First-principles data

a Si dangling bond (backed by three O) near the interface of SiO2 on Si(001) (model 2), 2.6 Å into the amorphous SiO2 from interface 1, total charge 0, reaction: Si• + NH3 → Si-NH2 + H
functional: HISS
remark: one path at one site in one model; the bonds that change differ from those named; the released atom ends up bonded, not free; only one step of a longer route, starting from an intermediate; not checked against measurements
activation energy for the reverse reaction, E_a,r: 1.08 eV